First-principles data

According to r²SCAN, an O atom (bonded to 1 In, 1 Ga and 1 Zn; 2.76 Å from the defect) at interstitial H (charge -1; as a hydroxyl; nearest metals Zn at 2.4 Å, Zn at 2.4 Å, In at 2.5 Å, Ga at 2.6 Å and In at 2.6 Å) in amorphous InGaZnO$_4$ generated with a cooling rate of 270 K/ps (remark: not checked against measurements; a learned potential made the glass; metals trap two of the electrons, and in HSE06 such forms are almost never as stable as charge +1; without the cell's charged background, about 0.2 eV higher per unit of positive charge; with the core hole its sign may differ) has an initial-state O 1s core-level binding energy shift relative to the O average in the defect-free film of -0.55 eV and an initial-state ΔBE(O 1s) vs. the same atom without the defect of -0.24 eV.